CsScW2O8(0001) surface in P-3m1, No. 164 | RPBE (remark: relaxed again to a c axis 9% longer than its try's) | Ead of H using RPBE: 1.57 eV